DFT results

BLYP gives orthorhombic CoCu₃ (110) (space group Pmmm) (8.1 Å film) a work function of 4.53 eV.
DFT (r2SCAN) gives rhombohedral Ga₄Li₂PtRh (space group R3̄m) a formation energy of -0.61 eV/atom.